Computed values

Hf3TiZn2 in P4mm / DFT (r2SCAN) / volume 18.7 Å³/atom